Calculated properties

LuCu2O4 in I41/a, Cd substituting for Cu, 1 in 8 by r2SCAN meta-GGA -> DOS near E_F (about ±0.4 eV) 0.132 states/eV per atom, near-E_F spin polarization 49.14 %, total magnetic moment per cell 3 Bohr magnetons, maximum atom-resolved spin moment 0.582 Bohr magnetons
Ir2PtAl3 in P4/mmm by HSE06 hybrid DFT -> DOS near E_F (about ±0.4 eV) 0.163 states/eV per atom
Ti5CuSb2 in I4/mcm, Hf substituting for Ti (6-fold site), 10% Hf by r2SCAN-L -> DOS near E_F (about ±0.4 eV) 1.142 states/eV per atom
TaMo3 in P4/mmm, neutral point defect Ta_Mo (next to 8 Mo), 32-atom supercell by r2SCAN meta-GGA -> DOS near E_F (about ±0.4 eV) 0.496 states/eV per atom
HfVAl2 in P4/mmm, neutral point defect C_i, 32-atom supercell by r2SCAN meta-GGA -> DOS near E_F (about ±0.4 eV) 0.652 states/eV per atom
Ba2CuAuO4 in P4/mmm by r2SCAN meta-GGA (remark: doubtful) -> DOS near E_F (about ±0.4 eV) 0.508 states/eV per atom
Mg4CuGa in C2/c by r2SCAN+SOC -> DOS near E_F (about ±0.4 eV) 0.366 states/eV per atom
Ru2IrNiAl4 in R-3m, neutral point defect V_Ir, 32-atom supercell by r2SCAN+rVV10 -> DOS near E_F (about ±0.4 eV) 0.213 states/eV per atom
Ca3Mg3Ni4O12 in Cmmm by r2SCAN meta-GGA -> DOS near E_F (about ±0.4 eV) 0.215 states/eV per atom, near-E_F spin polarization 53.11 %, maximum atom-resolved spin moment 0.887 Bohr magnetons
Nb2W2S5Te3 in P3m1, point defect Bi_Nb (site 2 of 2), site fraction 1/6 by rVV10 -> DOS near E_F (about ±0.4 eV) 0.505 states/eV per atom
D03 Fe3Ga by DFT-LDA -> DOS near E_F (about ±0.4 eV) 1.058 states/eV per atom, near-E_F spin polarization -28.97 %, maximum atom-resolved spin moment 2.350 Bohr magnetons; vs lab value: ordered moment = 2.18 μB (for Fe, 298 K, site D)
Fe3Al2Si in P-3m1, point defect Cu_Fe (8-fold site), site fraction 1/27 by r2SCAN meta-GGA (remark: doubtful) -> DOS near E_F (about ±0.4 eV) 0.662 states/eV per atom, near-E_F spin polarization -19.57 %, total magnetic moment per cell 7.906 Bohr magnetons, maximum atom-resolved spin moment 1.634 Bohr magnetons